compound  system  method  remark  core-level W 4f binding-energy shift (relative to the perfect crystal) [eV]
2H-WSe₂  vacancy on the selenium sublattice (V_Se), 2H polytype, at the measured lattice, charge 0, atom: W with 5 Se at 2.49 to 2.53 Å, 2.5 Å from the defect  HSE06 ΔSCF on r2SCAN geometries  such values missed their lab check, which had only other elements  0.02